DFT results

Task: estimate the r²SCAN+U result for Fe9Ti3O16 in Pnnm.
Answer: Fe 3d PDOS per atom integrated over occupied states 6.1, band center ε_3d − E_VBM of occupied Fe states -4.21 eV, Ti 3d PDOS per atom integrated over occupied states 1.9, band center ε_3d − E_VBM of occupied Ti states -5.13 eV, O 2p PDOS per atom integrated over occupied states 5.1 and band center ε_2p − E_VBM of occupied O states -4.50 eV

Q: What does DFT (r2SCAN) give for K2NaLuF6 in Fm-3m?
A: The K 3p PDOS per atom integrated over occupied states is 6.0, the band center ε_3p − E_VBM of occupied K states is -11.12 eV, the Lu 5d PDOS per atom integrated over occupied states is 1.1, the band center ε_5d − E_VBM of occupied Lu states is -2.68 eV, the Lu 4f PDOS per atom integrated over occupied states is 14 and the band center ε_4f − E_VBM of occupied Lu states is -0.26 eV.

Q: What does DFT (r2SCAN) give for MgTaPd2 in P4/mmm?
A: The Ta 5d PDOS per atom integrated over occupied states is 4.0, the centroid of the occupied Ta 5d PDOS (E_F = 0) is -2.44 eV, the Pd 4d PDOS per atom integrated over occupied states is 9.3 and the centroid of the occupied Pd 4d PDOS (E_F = 0) is -3.72 eV.

Task: estimate the r²SCAN+U result for CaVSi2O7 in C2.
Answer: V 3d PDOS per atom integrated over occupied states 2.9, band center ε_3d − E_VBM of occupied V states -3.43 eV, Si 3p PDOS per atom integrated over occupied states 0.9, band center ε_3p − E_VBM of occupied Si states -5.23 eV, O 2p PDOS per atom integrated over occupied states 5.1 and band center ε_2p − E_VBM of occupied O states -3.60 eV

Q: What does DFT (r2SCAN) give for ScRuIn in Cmcm?
A: The Sc 3d PDOS per atom integrated over occupied states is 1.8, the centroid of the occupied Sc 3d PDOS (E_F = 0) is -2.24 eV, the Ru 4d PDOS per atom integrated over occupied states is 7.5, the centroid of the occupied Ru 4d PDOS (E_F = 0) is -2.28 eV, the In 5s PDOS per atom integrated over occupied states is 1.1 and the centroid of the occupied In 5s PDOS (E_F = 0) is -6.51 eV.

Q: What does DFT (r2SCAN) give for SrPdAgSn2 in I-4m2?
A: The Sn 5p PDOS per atom integrated over occupied states is 3.2 and the centroid of the occupied Sn 5p PDOS (E_F = 0) is -2.57 eV.

Task: estimate the DFT (r2SCAN) result for RbFeNbS3 in P21/m.
Answer: Rb 4p PDOS per atom integrated over occupied states 6.0, band center ε_4p − E_VBM of occupied Rb states -11.87 eV, Fe 3d PDOS per atom integrated over occupied states 6.6, band center ε_3d − E_VBM of occupied Fe states -2.85 eV, Nb 4d PDOS per atom integrated over occupied states 4.0 and S 3p PDOS per atom integrated over occupied states 4.7

Task: estimate the DFT (r2SCAN) result for WRh3Pt in P-1.
Answer: W 5d PDOS per atom integrated over occupied states 4.7, centroid of the occupied W 5d PDOS (E_F = 0) -3.46 eV, Rh 4d PDOS per atom integrated over occupied states 8.2, centroid of the occupied Rh 4d PDOS (E_F = 0) -3.10 eV, Pt 5d PDOS per atom integrated over occupied states 8.8 and centroid of the occupied Pt 5d PDOS (E_F = 0) -4.09 eV